maricite-type AgMgVO<sub>4</sub>, nitrogen replacing oxygen, site 8d at 0.11 0.55 0.68 / HSE06 / (+/0) charge transition level above the VBM: 0.61 eV / (+/0) charge transition level below the CBM: 3.21 eV / (0/−) charge transition level above the VBM: 1.14 eV / (0/−) charge transition level below the CBM: 2.68 eV
cubic Y2O3 [Ia-3], Ca on Y's site next to Si on Y's site / PBE0 / (+/0) charge transition level above the VBM: 1.44 eV / (0/2−) charge transition level above the VBM: 5.37 eV
HfZrO4 [P-4m2], Hf vacancy / r2SCAN with HSE06 band edges / (4+/3+) charge transition level above the VBM: 1.42 eV / (4+/3+) charge transition level below the CBM: 4.54 eV / (+/4−) charge transition level above the VBM: 1.75 eV / (+/4−) charge transition level below the CBM: 4.21 eV
ScTiSbO6 [P-31c], Cr on Sc's site / r2SCAN with HSE06 band edges / (0/−) charge transition level above the VBM: 3.89 eV / (0/−) charge transition level below the CBM: 0.55 eV
α-alumina, pair made of carbon replacing aluminum and zirconium replacing aluminum / r²SCAN (remark: C_Al–Zr_Al(-2) has rearranged away from the named sites; the host may rearrange around C_Al–Zr_Al(-2); C_Al–Zr_Al(-3) has rearranged away from the named sites; the host may rearrange around C_Al–Zr_Al(-3)) / (2−/3−) charge transition level above the VBM: 5.10 eV
Sc3GaO6 [R-3], O vacancy, site 18f at 0.03 0.21 0.4 / r2SCAN with HSE06 band edges (remark: further charges may be stable) / (2+/+) charge transition level above the VBM: 3.39 eV / (2+/+) charge transition level below the CBM: 2.87 eV / (+/0) charge transition level above the VBM: 3.59 eV / (+/0) charge transition level below the CBM: 2.68 eV
Li<sub>2</sub>ScIO<sub>6</sub> [R3, No. 146], nitrogen replacing oxygen, site 9b at 0.01 0.38 0.45 / r2SCAN with HSE06 band edges / (+/0) charge transition level above the VBM: 1.65 eV / (+/0) charge transition level below the CBM: 3.02 eV / (0/−) charge transition level above the VBM: 2.77 eV / (0/−) charge transition level below the CBM: 1.90 eV
Si<sub>2</sub>(CN<sub>2</sub>)N<sub>2</sub> [Aea2, No. 41], boron replacing carbon / DD-RSH-CAM (remark: further charges may be stable) / (+/0) charge transition level above the VBM: 0.69 eV / (+/0) charge transition level below the CBM: 6.77 eV / (0/−) charge transition level above the VBM: 2.63 eV / (0/−) charge transition level below the CBM: 4.83 eV
barium disulfide (BaS<sub>2</sub>) [C2/c, No. 15], arsenic replacing sulfur / HSE06 / (+/0) charge transition level above the VBM: 0.69 eV / (+/0) charge transition level below the CBM: 2.02 eV / (0/−) charge transition level above the VBM: 1.53 eV / (0/−) charge transition level below the CBM: 1.18 eV
α-boron [R-3m, No. 166], substitutional silicon, site 18h at 0.14 0.86 0.14 / r2SCAN with HSE06 band edges / (+/0) charge transition level above the VBM: 1.11 eV / (+/0) charge transition level below the CBM: 0.99 eV / (0/−) charge transition level above the VBM: 1.69 eV / (0/−) charge transition level below the CBM: 0.42 eV
La3Mo4O16F [P-1], F vacancy / r2SCAN with HSE06 band edges (remark: further charges may be stable) / (+/0) charge transition level above the VBM: 4.20 eV / (+/0) charge transition level below the CBM: 0.89 eV
bismuth arsenate (BiAsO<sub>4</sub>) [P2<sub>1</sub>/c, No. 14], bismuth-site vacancy / r2SCAN with HSE06 band edges / (+/2−) charge transition level above the VBM: 1.32 eV / (+/2−) charge transition level below the CBM: 3.50 eV / (2−/3−) charge transition level above the VBM: 1.36 eV / (2−/3−) charge transition level below the CBM: 3.46 eV